Computed values

When a short-circuited W(110)/Hf0.5Zr0.5O2(001)/W(110) capacitor with a polar Pca2_1 film (8 cation planes thick, ordered alloy, bcc W strained to fit the film, abrupt single-domain model, polarization counted from cubic fluorite, polarized from bottom to top, with one added H atom between cation planes 1 and 2 from the bottom, one per 79 Å², neutral cell, planes counted from the interface that the polarization points away from) is calculated with r2SCAN+rVV10 (remark: not checked against measurements), the PDOS of cation plane 7 at the Fermi level is 0.0081 per eV per cation and the PDOS of cation plane 8 at the Fermi level is 0.21 per eV per cation. When substitutional Tc on the Ga site in IGZO in P2/m (Ga and Zn ordered in rows, charge +1, spin 3/2, about Cs symmetry, nucleus: In with 6 O at 2.13 to 2.23 Å, 3.66 Å from the atom with the most spin, mean of 2 alike) is calculated with PBEsol on HSE06 geometries (remark: the isotropic part lacks core polarization), the ¹¹⁵In isotropic hyperfine constant is 39.8 MHz and the ¹¹⁵In anisotropic HF coupling A_aniso (A∥ = A_iso + 2A_aniso) is 1.61 MHz. We ran r2SCAN+rVV10 on Pt(MeCp)Me3 adsorbed on hydroxylated β-Ga2O3(010), with 5.8 terminal OH and 5.8 bridging OH per nm² (coverage 0.73 per nm², intact) and found that its minimum nonbonded C(ads)···Ga(surf) distance is 2.99 Å and its largest change in Pt-C bond length on adsorption is 0.016 Å. We ran DFT-r2SCAN on K_i at the core of the vacancy-type Frank partial dislocation in silicon in Fd-3m (Burgers vector 1/3⟨111⟩, line along ⟨110⟩, fault plane (111), core structure: 5/7 ring, with every atom fourfold, one defect per 15.4 Å of line) (remark: this method missed its lab check) and found that its segregation energy to the dislocation with E_F at VBM + 0.15 eV, sign chosen so that positive means attraction is 4.31 eV and its segregation energy to the dislocation with E_F at VBM + 0.54 eV, sign chosen so that positive means attraction is 4.31 eV.